DFT results

With PBEsol ΔSCF on r2SCAN+rVV10 geometries, we obtain for a Sb atom (in C6H18Cl2GeSbSi2; bonded to Ge and 2 Si) of the adsorbed product of the step O-GeCl3* + Sb(SiMe3)3 → O-GeCl2(Sb(SiMe3)2)* + SiMe3Cl (earlier: GeCl4 binds at O-H and loses Cl as HCl) on low-cristobalite SiO₂ (101) facet terminated by single silanols at 4.9/nm² (at a coverage of 0.61/nm²) (remark: its lab check passed, but had no case like this; its calibration, in a metal, may not carry over; the product may have lower forms; less sure, as electrons probably drifted into a level that the hole pulls down) an E_B(Sb 3d5/2) (adsorbate-free surface E_vac = 0, calibrated to one experimental line) of 533.95 eV.